RPBE on r²SCAN geometries run on (100) face of silicon, 2×1 reconstructed and covered with one hydrogen per dimer atom, after gaining 2.5 HCl units per square nanometer, recoil ejection of SiHCl from the surface, T = 0 K, supercell area 1.18 nm², outward normal recoil of the whole SiHCl species, with its Si atom 3.12 Å deeper than the topmost atom and 2 Si–Si bonds to the surface (remark: the same calculation in r2SCAN missed its lab check on differences between elements' cohesive energies) finished: frozen-atom removal energy (to take neutral SiHCl far away with every atom frozen) = 3.80 eV
RPBE on r²SCAN geometries run on chlorinated m-HfO2(-111) with 2.3 terminal Cl and 6.9 bridging Cl per nm², recoil ejection of HfCl from the surface, outward normal recoil of the whole HfCl group, 5 Hf-O and 1 Hf-Cl bonds to the surface, Hf 2.30 Å below the highest atom, 1.31 nm² cell at 0 K (remark: not checked against measurements) finished: frozen-atom removal energy (to take neutral HfCl far away with every atom frozen) = 16.70 eV
RPBE on r²SCAN geometries run on Cl-modified TiN(100) (N → 3 Cl, 2.8 per nm²), initially bare, recoil ejection of TiCl2 from the surface, TiCl2 with its shared ligands kicked outward normal to the surface, its Ti bonded to 3 surface N atoms and its Cl atoms making 5 bonds to surface Ti, Ti 2.69 Å under the uppermost atom, 0.71 nm², 0 K (remark: not checked against measurements) finished: frozen-atom removal energy (to take neutral TiCl2 far away with every atom frozen) = 7.40 eV
PBEsol on r²SCAN geometries run on initially adsorbate-free Mo(100) slab with F added at an areal density of 5.1 nm⁻², recoil ejection of Mo from the surface, θ = 0° kick along the outward normal to Mo, anchored by 9 Mo-Mo and 1 Mo-F bonds, 1.48 Å below the highest atom, 0.79 nm² cell, 0 K (remark: the same calculation in r2SCAN missed its lab check on differences between elements' cohesive energies) finished: frozen-atom removal energy (to take neutral Mo far away with every atom frozen) = 8.42 eV
RPBE on r²SCAN geometries run on initially adsorbate-free Al(111) slab with O added at an areal density of 3.6 nm⁻², recoil ejection of AlO from the surface, AlO kicked as a unit along the outward surface normal, shared ligands included, bound by 6 Al-Al, 1 Al-O and 2 O-Al bonds, Al 0.61 Å below the topmost atom, 0.83 nm² supercell, T = 0 K (remark: the same calculation in r2SCAN missed its lab check on differences between elements' cohesive energies) finished: frozen-atom removal energy (to take neutral AlO far away with every atom frozen) = 6.44 eV